Simulation summary

At the DFT-PBEsol level, As incorporated on the S sublattice in corundum-type In2S3 (1 out of 18) shows a substitution energy of 2.13 eV.
At the v2-sregTM level, the InRuSc2(110) surface (space group P4/mmm) (slab thickness = 4.6 Å) shows an average DOS within approximately ±0.2 eV of the Fermi level of 0.652 states/eV per atom.
At the DFT-PBEsol level, NiTiMg (space group P4/nmm) (remark: without LO-TO splitting) shows a top zone-centre optical mode of 300 cm^-1.
At the EV93 level, Cl incorporated on the O sublattice (4-fold site) in CrGdO3 (space group Pnma) (1 out of 24) (remark: not the ground state; doubtful) shows a total magnetization of the cell of 80.15 Bohr magnetons and a highest spin magnetic moment among all atomic sites of 6.765 Bohr magnetons.
At the optPBE-vdW level, a neutral Ag vacancy in AgAu2Te4 (space group C2/c) (28-atom supercell, elemental reference states) (remark: doubtful: it includes the strain energy of another functional's geometry) shows a defect formation energy of 0.60 eV.
According to rVV10, Li2TeI6 (space group R-3) has a directionally averaged hole effective mass (harmonic mean) of 1.700 m_e, a Hill-averaged shear modulus GH of 9.21 GPa, an E_Hill of 23.47 GPa, a c11 of 35.20 GPa and a c12 of 10.91 GPa.
According to r²SCAN+SOC, In4TeS3 (space group Pm) has a calculated width of the largest electronic gap close to EF of 1.294 eV and a calculated energy gap between occupied and unoccupied states of 1.294 eV.
According to DFT-HSE06, the (100) surface of YWN3 (space group Ama2) (3.7 Å film) has a VBM depth below vacuum of 4.87 eV.